DFT results

At the DD-RSH-CAM level, Ga-site Y (Y_Ga) in ordered Ga0.125Al0.875N (#8) (an ordered alloy) shows a transition level above valence band (+1/0) of 0.72 eV and a transition level below conduction band (+1/0) of 5.27 eV.

According to PBEsol (partly with r²SCAN force constants) + T-matrix and Boltzmann transport, Al-site W (W_Al) in w-aluminum nitride (charge +3, no free-carrier scattering, 1e20 defects/cm³) (remark: the same calculation in r2SCAN missed its lab check on dopants that give free carriers; the defect's scattering is probably a little low) has a mean phonon-defect scattering rate from the force-constant change alone (2 THz) of 0.64 ns⁻¹, a mean phonon-defect scattering rate from the force-constant change alone (3 THz) of 3.3 ns⁻¹, a mean phonon-defect scattering rate from the force-constant change alone (4 THz) of 10 ns⁻¹, a mean phonon-defect scattering rate from the force-constant change alone (6 THz) of 54 ns⁻¹, a mean phonon-defect scattering rate from the force-constant change alone (8 THz) of 100 ns⁻¹ and a mean phonon-defect scattering rate from the force-constant change alone (12 THz) of 160 ns⁻¹.

According to r²SCAN+rVV10, a Br atom (bonded to Si and Co of the surface) of adsorbed atomic Br on Si-terminated bare CoSi2(111) surface (outermost trilayer Si-Co-Si) (coverage 0.91 per nm²) has a bond length Br-Si (to the surface) of 2.35 Å, a bond length Br-Co (to the surface) of 2.51 Å and a height above the adsorbate-free surface's top heavy atom of 1.8 Å.

At the rev-vdW-DF2 level, an adatom of Pd on free-standing monolayer PdS2 (pentagonal) (remark: not checked against measurements) shows a binding energy of the free neutral atom to the sheet (positive if bound) of 2.43 eV.

According to transition-state theory on r²SCAN+rVV10, the reaction MoOF4 → MoOF3* + F* on amorphous MoO3 with 4.1 OH per nm² (a model of molybdenum's native oxide) (1.46 nm² cell, gas at 10 Pa) (remark: this method missed its lab check on sticking probabilities; from a constrained structure, not a true saddle; one patch of a glass that a learned potential made; the product can fall back, so it assumes a further step that takes 1 s; with estimated vibrations) has a log10 of the net rate per site in s⁻¹, ignoring competing reactions (150 °C) of -4.4, a log10 of the net rate per site in s⁻¹, ignoring competing reactions (250 °C) of -6.0, a log10 of the net rate per site in s⁻¹, ignoring competing reactions (350 °C) of -7.1 and a log10 of the net rate per site in s⁻¹, ignoring competing reactions (450 °C) of -7.9.

According to B3LYP-D4/C-PCM, the hydrolysis in liquid water of the Si–C linkage of a SiF3-CH3 cluster representing a low-dielectric-constant organosilicate (4 further explicit waters, in pure water, associative path) (remark: this method missed its lab check) has a Gibbs energy rise at 25 °C (between the two points that set ωB97M-V's barrier) of 158.2 kJ/mol.

At the optB88-vdW//rev-vdW-DF2 level, CH3CHCHC(CH3)O/RuAl(100) (Al-terminated) (remark: the same calculation in rev-vdW-DF2 missed its lab check on binding energies) shows a harmonic free energy of adsorption at 10 Pa (200 °C) of -1.37 eV, a harmonic free energy of adsorption at 10 Pa (300 °C) of -1.07 eV and a harmonic free energy of adsorption at 10 Pa (400 °C) of -0.77 eV.

At the r2SCAN level, HfO2 (Pbcn, SG 60) with titanium at 9.38% of cation sites (stress-free, one quasi-random Hf29Ti3O64 cell) (remark: not checked against measurements) shows an energy relative to the polar Pca21 phase of -7.1 meV per formula unit.